{"compound": "α-cristobalite SiO2(101) with 4.9 single silanols per nm²", "system": "reaction B-O-H* + AlMe3 → B-O-AlMe2* + CH4 (next cycle's ligand exchange; following O-H* + BCl3 → O-BCl2* + HCl and then O-BCl2* + H2O → O-BCl(OH)* + HCl and then O-BCl(OH)* + H2O → O-B(OH)2* + HCl; the grafted B is bonded to one O of the surface), 1.63 nm² cell", "method": "rev-vdW-DF2//r2SCAN+rVV10", "remark": "r2SCAN+rVV10 missed its lab check on barriers; other bonds change too", "reverse barrier from the adsorbed products [eV]": 2.23}
{"compound": "H-terminated Si(110) (one H per surface Si atom)", "system": "etch step (*Si)Si(OH)3 + H2O(g) + NH3(g) → *SiH + NH3(g) + Si(OH)4(g) (H2O breaking the last Si-Si back bond, with NH3 as the proton's relay; once the site has reacted with 2 H2O), periodic slab with a lateral area of 1.25 nm²", "method": "r2SCAN+rVV10", "remark": "this method missed its lab check on barriers; a higher saddle may lie on the way; may include the relief of strain in an etched pit; the saddle covers only a later part of the step; the saddle covers only part of the step", "reverse barrier from the adsorbed products [eV]": 2.23}